crystal & symmetry & system & functional & remark & meta-GGA (r2SCAN) adsorption energy for *F [eV] \\
\hline
TiRhSn (3 1 1) surface & F$\bar{4}$3m & - & r2SCAN & - & -1.558 \\
Zr$_{8}$C$_{4}$O (1 0 0) surface & P$\bar{4}$m2 & - & r2SCAN & - & -2.817 \\
ZrTi$_{3}$N (2 0 $\bar{1}$) surface & Cm & - & r2SCAN & - & -2.987 \\
Ti$_{4}$In$_{3}$ (1 0 7) surface & I4/mmm & slab: large & r2SCAN & - & -2.833 \\
ScTi$_{2}$N$_{2}$ (1 0 3) surface & Immm & - & r2SCAN & - & -2.782 \\
Zr2ZnAl3 & R-3m & - & r2SCAN & - & -2.081 \\
LuAuAl (11$\bar{2}$1) surface & P$\bar{6}$2m & - & r2SCAN & - & -2.829 \\
Ru$_{2}$NbAl (1 1 0) surface & Fm$\bar{3}$m & - & r2SCAN & - & -1.614 \\
Ta$_{2}$Nb$_{3}$Mo$_{2}$ & R$\bar{3}$m & - & r2SCAN & - & -2.134 \\
MoRu$_{2}$ (0 0 1) surface & Cmcm & slab: large & r2SCAN & - & -0.928 \\
HfZr$_{4}$C$_{4}$ (1 0 1) surface & C2/m & slab: large & r2SCAN & - & -2.766 \\
Hf$_{5}$Ge$_{4}$ (0 1 0) surface & Pnma & - & r2SCAN & - & -2.691 \\
La$_{2}$Ni$_{3}$IrGe$_{4}$ & P4mm & - & r2SCAN & −2.18 eV on another face & -1.509 \\
Zr$_{3}$Sn$_{4}$Sb$_{2}$ & C2 & - & r2SCAN & - & -2.08 \\
Ta$_{2}$CoSi$_{2}$ (3 1 $\bar{1}$) surface & C2/m & - & r2SCAN & - & -1.937 \\
Nb$_{5}$Ga$_{3}$ & I4/mcm & - & r2SCAN & −2.07 eV on another face & -2.431 \\
Ti3O5 & Cmcm & (001) surface, slab: large & r2SCAN & - & -2.31 \\
RuSn & Pm-3m & (110) surface & r2SCAN & - & -0.031 \\
MnCo$_{5}$Al$_{4}$ (0 0 1) surface & P4/mmm & slab: large & r2SCAN & - & -2.239 \\
Pr$_{2}$Ni$_{2}$Tl (0 1 0) surface & Cmmm & - & r2SCAN & - & -2.523 \\
HfZr$_{2}$C$_{2}$ (0 1 3) surface & Fddd & slab: large & r2SCAN & - & -2.769 \\
MnFeGa (2 1 0) surface & Pnma & - & r2SCAN & - & -1.201 \\
Mg$_{9}$Cu$_{4}$ (1 0 0) surface & I4/mmm & - & r2SCAN & - & -2.302 \\
HfTi$_{5}$N$_{5}$ (1 3 1) surface & Cm & slab: large & r2SCAN & - & -2.314 \\